DFT results

RPBE//rev-vdW-DF2 run on the reaction Si3H8* → SiH3SiH2SiH2* + H* on Mo/Si-terminated tetragonal MoSi2(110) (remark: an adsorbate has partly split; it probably has a faster way to split) finished: forward activation barrier from the adsorbed reactant = 0.88 eV
harmonic transition-state theory on RPBE//rev-vdW-DF2 run on AlH(N(CH3)3)* → AlH* + N(CH3)3* on the Ru(0001) surface finished: decadic logarithm of the forward rate coefficient in s⁻¹ at 200 °C = 0.3, decadic logarithm of the forward rate coefficient in s⁻¹ at 300 °C = 2.6, decadic logarithm of the forward rate coefficient in s⁻¹ at 400 °C = 4.2, log10 of the reverse rate coefficient in s⁻¹ per surface site at 300 °C, for unit coverages of the reacting species = 11.8
HSE06 + transition-state theory with a kT/h prefactor run on an O dangling bond (backed by one Si) near the interface of SiO2 on Si0.75Ge0.25(001) strained to Si, 5.3 Å into the amorphous SiO2 from interface 1, total charge 0, reaction: O-H + H′2 → O-H′ + HH′ (remark: one path at one site in one model; the reactants have a lower arrangement; this method missed its lab check) finished: log10(kf/s⁻¹) with zero-point energy correction at 125 °C = -21.7, log10(kf/s⁻¹) with zero-point energy correction at 400 °C = -7.3
hybrid DFT (HSE06) run on silicon-I, aluminum–indium complex (AlSi–InSi), ground-state configuration in each charge state finished: relaxation volume in charge state -1 with the Fermi level at the valence band maximum = 16.8 Å^3, ΔV_rel (q = -1, EF = EC) = 19.6 Å^3, gradient of formation energy against tensile biaxial strain, (001) plane, charge -1, p-type limit (EF at VBM) = -129 meV/%, lowest slope of formation energy vs. tensile strain among defect orientations, uniaxial stress along [110], charge -1, Fermi level at the valence band maximum = -89 meV/%, strain coefficient of the formation energy (tension positive) for uniaxial loading along [110] with free lateral relaxation, most positive over orientations, charge -1, Fermi level at EV = -32 meV/%